First-principles data

We ran B2GP-PLYP-D3(BJ)//ωB97X-D3(BJ) on the dissociation of gas-phase C2HCl3 on electron capture into neutral Cl and a loose fragment complex of overall formula CCl2CH⁻ (parent molecule: trichloroethylene) (remark: not checked against measurements) and found that its thermochemical threshold energy at 0 K is 0.92 eV.
We ran r2SCAN (VASP) on C replacing P at the coherent twin interface with (111) twin plane in InP in F-43m, no. 216 (rotational twin, q = -1, referenced to the corresponding bulk site on the polar fault's low-energy side) (remark: not checked against measurements; uncertain by about 0.005 eV from the potential step across the fault) and found that its site energy (1.3 Å from the fault's middle towards the cation face, in hexagonal stacking) is 0.026 eV, its site energy (2.1 Å from the fault's middle towards the anion face, in cubic stacking) is 0.011 eV, its site energy (4.7 Å from the fault's middle towards the cation face, in cubic stacking) is 0.016 eV and its site energy (5.6 Å from the fault's middle towards the anion face, in cubic stacking) is -0.001 eV.
We ran rev-vdW-DF2 on the elementary step BF2* + * → BF* + F* on Rh(211) and found that its B-F distance in the transition state (breaking bond) is 1.98 Å, its magnitude of the transition state's imaginary frequency (rigid slab) is 335 cm-1, its net Bader charge on the adsorbate in the transition state is -0.32 e and its zero-point correction to the forward barrier is -0.04 eV.
We ran ωB97X-D3(BJ) on gaseous WClBr (name: bromochlorotungsten) (remark: a ground state's spin is unsure) and found that its zero-point energy is 0.045 eV.
When the reaction CF3C(O)CC(CF)O* → CC(O)CC(CF3)O* + F* on Al-terminated θ-CuAl2(001) is calculated with rev-vdW-DF2 (remark: this method missed its lab check; the surface itself rearranges), the activation barrier from the adsorbed reactant is 0.31 eV.
When missing O atom near the interface of amorphous Al2O3 with amorphous SiO2 (within a-Al2O3, 5.2 Å beyond interface 1, first shell of 4 Al) is calculated with HISS (remark: one site in one model; not converged with the cell's size; the same calculation in HSE06 missed its lab check), the effective correlation energy U (charge -1) is -0.55 eV.
When the reaction Mo(C6H6)* + H2 → MoH(C6H6·H)* on amorphous Al2O3 surface with 7.2 OH groups per nm² after chemisorption of Mo(C6H6)2 as Mo(C6H6)* with elimination of C6H6 (supercell area of 1.11 nm²) is calculated with rev-vdW-DF2//r2SCAN+rVV10 (remark: not checked against measurements; one patch of a glass that a learned potential made; the precursor's own reaction is doubtful; the slab has a lower form), the reaction energy (from the separated reactants to the adsorbed products) is 0.15 eV.
We ran optB88-vdW//rev-vdW-DF2 on Nb(CH3)3Cl* → Nb(CH3)3* + Cl* on the Si-terminated NbSi2(10-12) surface (remark: this method puts whole depositions too far uphill; the surface itself rearranges) and found that its reaction energy (each species adsorbed separately) is -0.55 eV.
We ran PBEsol + harmonic transition-state theory on rescaled r2SCAN geometries and vibrations on oxygen diffusing interstitially in RhSi in Pnma, no. 62 (slowest direction, parallel to [100]) (remark: not checked against measurements; rough, as the barrier is comparable to kT) and found that its log10 of the diffusivity in m²/s (100 °C) is -25.3, its log10 of the diffusivity in m²/s (400 °C) is -16.7, its log10 of the diffusivity in m²/s (800 °C) is -12.7, its activation energy of diffusion (Arrhenius slope at 400 °C) is 1.43 eV and its log10 of the diffusion prefactor D0 in m²/s (400 °C) is -6.0.
When Ru(EtCp)2 adsorbed on Ru(10-11) is calculated with optB88-vdW//rev-vdW-DF2 (remark: the same calculation in rev-vdW-DF2 missed its lab check), the adsorption energy (negative if bound) is -1.61 eV and the formation energy (against Ru(s), CH4(g) and H2(g)) is 12.50 eV.
When an O atom (neighbours Ga at 1.91 Å (which has 4 O), Zn at 1.96 Å (3 O), Zn at 2.07 Å (4 O), Zn at 2.14 Å (4 O); 3.06 Å from the defect) at an O vacancy holding one H (charge -1; as H on metal; the missing O was bonded to 1 Ga and 3 Zn; nearest metals Ga at 1.5 Å, Zn at 1.7 Å, Zn at 1.8 Å, Zn at 2.0 Å and Ga at 3.3 Å) in amorphous Ga-Zn mixed oxide with a molar Ga-to-Zn ratio of 1:1 is calculated with DFT-r2SCAN (remark: not checked against measurements; a learned potential made the glass; metals trap two of the electrons, and in HSE06 such forms are almost never as stable as charge +1; without the cell's charged background, about 0.2 eV higher per unit of positive charge; with the core hole its sign may differ), the initial-state O 1s binding-energy shift (relative to its element's mean in the defect-free film) is 0.56 eV and the initial-state O 1s binding-energy shift (relative to the same atom without the defect) is 0.48 eV.
When the Σ3 (112)[1-10] symmetric tilt grain boundary in bcc Mo is calculated with DFT-PBEsol (remark: the same calculation in r2SCAN missed its lab check), the grain boundary energy is 0.575 J/m².